Simulation summary

formula, symmetry, system, functional, remark, result
TaNbC2, P4/nmm, "Hf substituting for Nb, 1 in 8", HSE12, -, average DOS within approximately ±0.4 eV of the Fermi level 0.254 states/eV per atom
tetragonal Hf2CN(0 0 1) surface, No. 141, thickness t = 9.1 Å, DFT-HSE06, -, computed electronic band gap 0.0 eV
BiSbGa2O6, Cm, -, rSCAN, -, electron effective mass m* 0.44 m_0
hexagonal zirconium titanium tungsten silicide (Zr3TiWSi3), No. 188, -, DFT-r2SCAN, -, average DOS within approximately ±0.4 eV of the Fermi level 0.559 states/eV per atom
tetragonal tantalum vanadium carbide (Ta3V2C5), No. 139, "(1 1 0) surface plane, thickness t = 8.7 Å", DFT-PBEsol, -, electron work function 3.8 eV
tetragonal intermetallic Zr3Pd2In, No. 123, "neutral Pd_In center, 24-atom supercell, elemental reference states", PET-OMAD-S (machine-learned potential), doubtful: it relaxed to a cell whose proportions differ from the given one's by over 8%, E_form -0.2 eV
rhombohedral perovskite GaLaO3, -, "Mo_Ga center, 1 out of 8", DFT-r2SCAN, -, total spin moment per cell 3 μ_B
Heusler AlCo2Ta, -, "W_Co center, 1 out of 16", DFT-PBEsol, -, substitution energy E_sub 1.7 eV
hexagonal manganese ruthenium zinc phosphide (Mn3Ru3ZnP4), No. 187, "As_P center (9-fold site), 1 out of 12", r2SCAN+rVV10, -, average DOS within approximately ±0.4 eV of the Fermi level 0.444 states/eV per atom; spin polarization near E_F -13.05 %; total spin moment per cell 27.69 μ_B; maximum local spin moment 3.182 μ_B
Ag4Zn, C2/m, "Mg substituting for Zn, 1 in 7", DFT-HSE06, -, average DOS within approximately ±0.4 eV of the Fermi level 0.236 states/eV per atom
cubic AgBC4N4, No. 215, "Ni_Ag center, 1 out of 4", DFT-PBEsol, -, total spin moment per cell 1 μ_B; maximum local spin moment 0.881 μ_B
orthorhombic MgCaSrPAs, No. 36, "neutral Vac_Sr center, 60-atom supercell, elemental reference states", DFT-PBEsol, -, E_form 4.8 eV